* Cr3RuRh6 (space group P21/m): r²SCAN Bader volume averaged over Cr sites 10.0 Å^3, Bader volume averaged over Ru sites 14.0 Å^3, Bader volume averaged over Rh sites 15.2 Å^3